We ran DFT (PBE) on ordered CdSe0.5Te0.5 (#160) and found that its unit-cell parameter a is 4.533 Å, its c-axis length is 22.20 Å, its ρ is 5.440 g cm⁻³, its nearest-neighbor distance averaged over all atoms is 2.730 Å and its shortest distance between cadmium and a neighbouring atom is 2.679 Å.
We ran PBE+D3(BJ) on TiReS2Se2 (Pm) (-2% biaxial strain in the (001) plane) and found that its unit-cell parameter a is 5.713 Å, its b is 3.111 Å, its c-axis length is 12.39 Å, its ρ is 6.878 g cm⁻³, its nearest-neighbor distance averaged over all atoms is 2.422 Å and its minimum distance from Ti to its nearest neighbors is 2.365 Å.